* Ag2BeGeSe4 (space group I-4), vanadium replacing Ge: r2SCAN with HSE06 band edges (+/0) defect level above the top of the valence band 0.41 eV, (+/0) defect level below the bottom of the conduction band 1.29 eV, (0/-) defect level above the top of the valence band 0.94 eV, (0/-) defect level below the bottom of the conduction band 0.75 eV
* K6Na3GaSb4 (space group P63/mmc), Ga vacancy (V_Ga), at the defect's most favorable μ limit: r2SCAN+rVV10 with HSE06 band edges (remark: further charges may be stable) formation energy E_f of the defect with charge +3 for a Fermi level at the top of the valence band 0.10 eV, formation energy E_f of the defect with charge +2 for a Fermi level at the top of the valence band 0.05 eV, formation energy E_f of the defect with charge +1 for a Fermi level at the top of the valence band 0.19 eV, formation energy E_f of the defect with charge 0 for a Fermi level at the top of the valence band 1.26 eV, formation energy E_f of the defect with charge -1 for a Fermi level at the top of the valence band 2.23 eV, formation energy E_f of the defect with charge -2 for a Fermi level at the top of the valence band 3.66 eV
* Hf3GaN (space group Cmcm), (1 3 0) facet, terminated by Ga over Hf: DFT-r2SCAN surface energy σ 1.85 J m-2
* Cu2MoSe4 (space group P-42m), interstitial H: r2SCAN+rVV10 with HSE06 band edges (remark: further charges may be stable) unpaired electron number in the q = +1 state 0.00, unpaired electron number in the q = 0 state 1
* La2N2Se (space group C2/c), (001) surface, ending in N over La: DFT-r2SCAN shift of the outer N atoms toward the vacuum, relative to the slab midplane -0.52 Å
* magnesium tin nitride (MgSnN2) (space group I-42d), Li replacing Mg (Li_Mg), chemical potentials set by the host's decomposition products: r2SCAN with HSE06 band edges defect formation energy E^f for a mid-gap Fermi level 2.13 eV
* barium fluorogermanate (BaGeF6) (space group R-3), (10-10) facet, terminated by F over F and F, from the bulk band edges: DFT-HSE06 valence band maximum below the vacuum level 10.92 eV
* Ba4PdPt (space group C2/m): r2SCAN+rVV10 volume per atom 44.9 Å³/atom
* Ag2SnTeS2 (space group Imm2), Sb on Sn's site, in the growth that favours it most: r2SCAN+rVV10 with HSE06 band edges formation energy E_f of the defect with charge +1 for a Fermi level at the top of the valence band 0.17 eV, formation energy E_f of the defect with charge 0 for a Fermi level at the top of the valence band 0.59 eV, formation energy E_f of the defect with charge -1 for a Fermi level at the top of the valence band 1.46 eV
* LaSb3O9 (space group Cmcm), self-trapped electron: DFT-r2SCAN (remark: no self-trapped carrier was found) energy gain of the trapped state over the delocalized state 0.00 eV
* Cu2HgIn2S5 (space group Cm), Hg vacancy (V_Hg): r2SCAN with HSE06 band edges (remark: further charges may be stable) unpaired electron number in the q = -1 state 1, unpaired electron number in the q = -2 state 0.00
* chalcopyrite BeGeP2, P vacancy (V_P): r2SCAN with HSE06 band edges unpaired electron number in the q = +1 state 0.00, unpaired electron number in the q = 0 state 1, unpaired electron number in the q = -1 state 0.00
* In0.756Al0.244Sb (space group F-43m), random alloy: r2SCAN+rVV10 volume per atom 33.2 Å³/atom
* Sc3Mg2 (space group P4/mmm), (1 0 0) facet, terminated by 5 Sc over ScMg4: DFT-r2SCAN work function Φ 3.07 eV
* Ca2Al2Hf2O9 (space group Pbcn), Er replacing Ca (Er_Ca): r2SCAN with HSE06 band edges full width at half maximum of the emission band at 300 K for hole capture at charge 0 0.83 eV
* CaV3O7 (space group Pnma), (110) surface, ending in O over V, from the bulk band edges: DFT-HSE06 E_vac − E_CBM 2.89 eV
* IrNb9S20 (space group P-1): r2SCAN+rVV10 DOS at EF with SOC 0.32 per eV per atom, cohesive energy with SOC 5.38 eV atom⁻¹
* CuSbS3 (space group R-3), (0001) facet, terminated by 3 S over Cu: r2SCAN+rVV10 shift of the outer S atoms toward the vacuum, relative to the slab midplane 0.00 Å
* La3Nb2N5Se2 (space group I4/mmm), (1 1 0) facet, terminated by half a plane of N over La3Nb2NSe2: DFT-r2SCAN tensile surface stress τ averaged over in-plane directions -0.4 N/m
* Y5Al2Sb (space group I4/mcm), (101) surface, ending in half a plane of Y over Y and Al: DFT-r2SCAN surface energy σ 1.18 J m-2
* lanthanum sulphate (La2(SO4)3) (space group C2/c), (2 0 -1) facet, terminated by half a plane of O over O, La, O, O, S, O, SO2, O, S, O, O, La, O, 2 O and O, from the bulk band edges: DFT-r2SCAN valence band maximum below the vacuum level 8.08 eV
* N-diniobium pentoxide, (3 0 -1) facet, terminated by O over NbO2: DFT-r2SCAN work function Φ 5.78 eV
* delafossite CuScO2 (space group R-3m), Co on Sc's site: r2SCAN with HSE06 band edges full width at half maximum of the emission band at 300 K for hole capture at charge -2 0.42 eV
* barium divanadate (Ba2V2O7) (space group C2/m), (1 1 -1) facet, terminated by 2 O over V: DFT-r2SCAN surface energy σ 0.44 J m-2
* PbSn3Te4 (space group Cmmm), (1 1 0) facet, terminated by half a plane of PbSn over 2 Te: r2SCAN+rVV10 tensile surface stress τ averaged over in-plane directions 0.1 N/m
* Ba2NiP (space group Imm2): r2SCAN+rVV10 ΔEf -0.67 eV atom⁻¹
* GaTeCl (space group Pnnm), native Te interstitial (Te_i): DFT-HSE06 (remark: further charges may be stable) (0/2-) defect level above the top of the valence band 2.53 eV, (0/2-) defect level below the bottom of the conduction band 0.50 eV
* O3 Sn1 Ti1 (space group P21/m), Nd substitutional on Sn: r2SCAN+rVV10 with HSE06 band edges (remark: further charges may be stable) number of unpaired non-4f electrons (q = +1) 0.00, number of unpaired non-4f electrons (q = 0) 1
* CaFe2Si2 (space group I4/mmm), (1 0 3) facet, terminated by Fe over Si: DFT-r2SCAN magnetization integrated within the sphere around each topmost Fe atom 2.57 μB
* Sr2Bi2O5 (space group P21/m), (101) surface, ending in Bi over O (out of SrO), 2 O, Bi, Sr (out of SrO), Sr and 2 O, from the bulk band edges: DFT-r2SCAN valence band maximum below the vacuum level 5.71 eV
* Cu2HgSiSe2S2 (space group Fmm2), F replacing Se (F_Se), at the defect's most favorable μ limit: r2SCAN with HSE06 band edges (remark: further charges may be stable) defect formation energy E^f for a mid-gap Fermi level 1.05 eV
* CaIn2F8 (space group C2/m), interstitial H (H_i), at the defect's most favorable μ limit: r2SCAN with HSE06 band edges formation energy E_f of the defect with charge +1 for a Fermi level at the top of the valence band -3.91 eV, formation energy E_f of the defect with charge 0 for a Fermi level at the top of the valence band 1.49 eV, formation energy E_f of the defect with charge -1 for a Fermi level at the top of the valence band 7.82 eV